crystal; space group; system; method; remark; result
diffusion of the pair of substitutional Ge and a vacancy on Al sites along the Σ5 (310)[001] symmetric tilt grain boundary in CsCl-type IrAl; -; -; RPBE; not checked against measurements; "activation energy for migration along [001] 1.11 eV; activation energy for migration along [1-30] 3.51 eV; lowest activation energy for migration along the boundary minus that in the bulk -1.19 eV; migration barrier in the easiest direction minus the bulk's, plus the segregation energy -1.72 eV"
ZnTe:Al (F-43m, N_Al = 2.8×10²⁰ cm⁻³, 1.56% of Zn sites); -; neutral dopants in a periodic supercell, lattice constants fixed at the undoped r2SCAN+rVV10 values, without SOC; TASK on r2SCAN geometries; not checked against measurements; root-mean-square matrix element for electron scattering by dopants, multiplied by the cell volume, at wavevector transfer 0.90 Å⁻¹ and 0.42 eV from the band edge 96 eV Å³
monoclinic ZrO2; -; Ce substitutional on Zr; HSE; this charge state isn't settled; "nearest-neighbour Ce–O distance, charge state +2 2.12 Å; distance of the Ce atom from the lattice site, charge +2 0.20 Å"
HCN adsorbed on Si-terminated NbSi2(10-12) precovered with 3.9 Si per nm²; -; 1.53 nm² cell; RPBE//rev-vdW-DF2; "the same calculation in rev-vdW-DF2 missed its lab check on clean surfaces; the search may have missed a lower arrangement of the layer"; adsorption energy E_ads (negative = bound) -0.67 eV
SiO2(101) (α-cristobalite, 4.9 single silanols/nm²); -; "band of the O-H stretch of weakly hydrogen-bonded OH bonded to Si (the lower in wavenumber of 2 such; one mode per cell) at the reacting site before the step O-HfI3* + H2S → O-HfI2(SH)* + HI (earlier: HfI4 binds at O-H and loses I as HI), lateral cell size 1.6 nm²"; r2SCAN+rVV10; "such values missed their lab check in r2SCAN+rVV10; rough for a hydrogen-bonded group"; fundamental frequency in the Morse oscillator model 3393 cm⁻¹
amorphous In-Ga mixed oxide with a molar In-to-Ga ratio of 3:1; -; "O atom (neighbours Ga at 1.85 Å (which has 4 O), In at 2.14 Å (5 O), In at 2.18 Å (5 O); 2.61 Å from the defect) at an O vacancy (charge 0; the missing O was bonded to 3 In and 1 Ga; nearest metals In at 1.5 Å, In at 2.4 Å, Ga at 2.5 Å, In at 2.6 Å and In at 2.8 Å), smeared by 1 eV, energy axis anchored to the peak position measured for ZnO"; r2SCAN with half a core hole; "such values missed their lab check; a learned potential made the glass; it may ionize in a larger cell; includes a lasting rearrangement of the glass"; "leading-edge position of the O K-edge XAS at σ_abs = 0.25 Mb 531.37 eV; absorption-weighted mean photon energy ⟨E⟩ at the O K edge from 528 to 548 eV 538.38 eV; E_peak (O K-edge XAS, peak 1 of 6) 533.0 eV; hν at the 2nd of 6 O K-edge absorption maxima 534.2 eV; O K-edge XANES peak position (peak 3 of 6) 536.3 eV; O K-edge NEXAFS peak position (4th of 6) 538.2 eV"
β-Si3N4(0001) surface with 6.0 OH groups and 6.0 NH groups per nm²; -; "etch step (*N)2Si(OH)2 + H2O(g) → (*N)Si(OH)3 + *NH (H2O breaking the Si-N back bond; once the site has reacted with 1 H2O; the site also has a dative bond to *NH2), periodic slab with a lateral area of 1.50 nm²"; HSE06-D3(BJ)//r2SCAN+rVV10; "one edge is a state of the slab's back; the surface is metastable, as it has a lower form"; "calculated band gap of the thin slab before the reaction step, including surface states 5.02 eV; highest occupied level of the slab relative to the vacuum level before reaction -7.06 eV; pre-reaction lowest unoccupied energy level of the slab with respect to vacuum -2.04 eV; calculated thin-slab band gap including surface states at the transition state 4.99 eV"
Pca21-phase Hf0.5Zr0.5O2 doped with 6.25% La and 6.25% Gd (cation-site basis) and containing 3.12% compensating O vacancies (O-site basis); -; zero pressure, one Hf14Zr14La2Gd2O62 SQS; r2SCAN+rVV10; -; "effective coordination number of La 7.0; mean bond length around La 2.414 Å; effective coordination number of Hf 6.5; mean bond length around Hf 2.124 Å; effective coordination number of Zr 6.5; mean bond length around Zr 2.145 Å"
reaction Rh(CH2CHCH2)(CO)2* → Rh(CO)2* + CH2CHCH2* on Si-terminated MnP-type RhSi(011) (axes b < a < c) precovered with 3.8 CH2CHCH2 per nm²; -; simulation cell of 1.58 nm² in the surface plane; RPBE//rev-vdW-DF2; "the layer has a lower arrangement that the search missed; the saddle has no imaginary mode on a rigid slab; the surface itself rearranges"; ΔEa,app (covered − clean), with gas-phase reference states 2.31 eV
beta-Ga2O3; C2/m; Ca on Ga's site next to Li on Ga's site, charge -2, spin 1/2, on the Ga site with 4 O at a mean 1.84 Å and the Ga site with 6 O at a mean 2.00 Å, about C1 symmetry, nucleus: O with 1 Ga at 1.93 Å, 1 Li at 1.95 Å and 1 Ca at 2.28 Å, with the most spin; HSE; -; "¹⁷O HFC principal value Aii (lowest in magnitude) 88.6 MHz; intermediate-magnitude principal value of the ¹⁷O hyperfine tensor 91.3 MHz; principal component of A(¹⁷O) with the largest absolute value -304 MHz; core contribution to the ¹⁷O Fermi contact term 111 MHz"
amorphous In-Zn mixed oxide with a molar In-to-Zn ratio of 1:5; -; O atom (neighbours Zn at 1.94 Å (which has 4 O), Zn at 1.95 Å (4 O), Zn at 2.09 Å (5 O), In at 2.15 Å (5 O)), no defects, quench #4; r2SCAN ΔSCF; "not checked against measurements; a learned potential made the glass"; O 1s BE shift vs. mean O BE of the defect-free film -0.14 eV
an O vacancy in amorphous InGaZnO4 of low density (5.24 g/cm³); -; mean over sites; r²SCAN; "a learned potential made the glass; not checked against measurements; the RPA puts such levels lower in energy"; "(2+/0) level's depth below the conduction band minimum -0.06 eV; +2/0 defect level depth below the conduction band edge (positive = below EC), after any hop to a lower-energy site in each charge state -0.14 eV"